DFT results

Formula	System	Method	Outward relaxation of surface O atoms relative to the slab center [angstrom]	Outward relaxation of surface Sr atoms relative to the slab center [angstrom]
cubic Sr2MgWO6	(100) surface plane, terminated by half a plane of Sr2O2 over MgWO4	r2SCAN meta-GGA	0.07	-0.34